| compound | case | theory | remark | result |
|---|---|---|---|---|
| aqueous-phase [Cu(C2H8N2)2(H2O)2]2+ | octahedral, doublet, ligand bound by 4 amine N; ligand, in any protonation state: ethylenediamine | ωB97M-V/SMD//B3LYP-D4 with no outer waters | - | energy of the highest occupied molecular orbital -9.213 eV; LUMO energy (may be a diffuse state) 0.051 eV; implicit solvation energy -791.3 kJ/mol; electric dipole moment μ (centre-of-mass origin) 3.38 D |
| [AsO2(HO2)2]⁻(aq) | distorted tetrahedral, singlet, ligand bound by 2 O, protonated at O ×2; ligand, in any protonation state: peroxide | ωB97M-V/SMD//B3LYP-D4 with no outer waters | - | energy of the highest occupied molecular orbital -10.411 eV; LUMO energy (may be a diffuse state) 0.789 eV; implicit solvation energy -323.5 kJ/mol; electric dipole moment μ (centre-of-mass origin) 8.22 D |
| aqueous [RuO(O2)(OH)2(H2O)] | trigonal bipyramidal, triplet, ligand bound by 1 O; ligand, in any protonation state: peroxide | ωB97M-V/SMD//B3LYP-D4 with no outer waters | a ligand is largely a radical, so the oxidation state is only formal | energy of the highest occupied molecular orbital -9.227 eV; LUMO energy (may be a diffuse state) -1.461 eV; implicit solvation energy -157.1 kJ/mol; molecular dipole moment 14.56 D |
| [MoO3(C2H4NO2)(C2H5NO2)]⁻(aq) | distorted octahedral, singlet, ligand bound by 1 amine N and 2 carboxyl O, protonated at amine N; ligand, in any protonation state: glycinate | ωB97M-V/SMD//B3LYP-D4 with no outer waters | - | energy of the highest occupied molecular orbital -9.947 eV; LUMO energy (may be a diffuse state) 0.738 eV; implicit solvation energy -442.3 kJ/mol; electric dipole moment μ (centre-of-mass origin) 22.86 D |